Task: estimate the PBEsol+SOC result for L12 Ni<sub>3</sub>Ga.
Answer: density of states within about 0.2 eV of the Fermi energy 0.958 states/eV per atom, max. atomic spin moment m<sub>s</sub> 0.257 μ_B and maximum absolute m<sub>orb</sub> over all atomic sites 0.018 μ_B

Q: What does vdW-DF-C09 give for Ba<sub>3</sub>AlO [Pm-3m]?
A: The density of states within about 0.2 eV of the Fermi energy is 0.924 states/eV per atom.

Q: What does HSE06 give for WMoCoAl [F-43m]?
A: The density of states within about 0.2 eV of the Fermi energy is 0.039 states/eV per atom, the Hill-averaged shear modulus G<sub>H</sub> is 124.0 GPa, the Young's modulus (Voigt–Reuss–Hill average) is 318.0 GPa, the elastic stiffness coefficient c<sub>11</sub> is 403.5 GPa, the elastic stiffness coefficient c<sub>12</sub> is 163.7 GPa and the elastic stiffness coefficient c<sub>44</sub> is 126.8 GPa.

Q: What does LDA give for Ti<sub>3</sub>N [P6<sub>3</sub>22] (remark: doubtful: the average over energy may be far from the value at the Fermi level itself, and can even change the other way)?
A: The density of states within about 0.2 eV of the Fermi energy is 0.634 states/eV per atom.

Task: estimate the r2SCAN+SOC result for Ba5In [P4/mmm] (+2.4% biaxial strain in the (100) plane).
Answer: density of states within about 0.2 eV of the Fermi energy 1.431 states/eV per atom, strain energy per atom 4.859 meV/atom and average in-plane stress (σ<sub>xx</sub> + σ<sub>yy</sub>)/2 (tensile > 0) 0.574 GPa

Task: estimate the LDA result for PdNiGe [P4/nmm] (+0.5% uniaxial strain along [110]).
Answer: density of states within about 0.2 eV of the Fermi energy 0.158 states/eV per atom, strain energy per atom 0.241 meV/atom and uniaxial stress σ (positive in tension) 1.117 GPa

Task: estimate the PBEsol result for TaSb<sub>2</sub> [Immm].
Answer: density of states within about 0.2 eV of the Fermi energy 0.865 states/eV per atom

Task: estimate the SCAN+rVV10 result for MoRh<sub>2</sub>Al [P4/mmm].
Answer: density of states within about 0.2 eV of the Fermi energy 0.295 states/eV per atom and average band velocity magnitude at E<sub>F</sub> 6.401 10⁵ m/s

Task: estimate the HISS+SOC result for Sc<sub>2</sub>Si<sub>3</sub> [Imm2].
Answer: density of states within about 0.2 eV of the Fermi energy 0.263 states/eV per atom

Task: estimate the PBEsol result for Si [P-62m].
Answer: density of states within about 0.2 eV of the Fermi energy 0.452 states/eV per atom

Task: estimate the vdW-DF-C09 result for ordered In<sub>0.5</sub>Ga<sub>0.5</sub>Se [R-3m].
Answer: density of states within about 0.2 eV of the Fermi energy 0.279 states/eV per atom and average band velocity magnitude at E<sub>F</sub> 5.717 10⁵ m/s

Q: What does HISS give for ZrPd<sub>2</sub>Cu [I4/mmm]?
A: The density of states within about 0.2 eV of the Fermi energy is 0.330 states/eV per atom and the average band velocity magnitude at E<sub>F</sub> is 6.266 10⁵ m/s.